Simulation summary

| crystal | space group | case | theory | quadrupole coupling eQVzz/h of ⁶⁹Ga [MHz] | net spin on the atom (in its Voronoi cell) [electrons] |
|---|---|---|---|---|---|
| wurtzite GaN | P63mc | W on Ga's site, charge +1, spin 1, about C3v symmetry, nucleus: Ga with 4 N at 1.93 to 1.98 Å, 3.24 Å from the atom with the most spin, mean of 6 alike | DD-PBE0 on HSE06 geometries | 13.7 | 0.015 |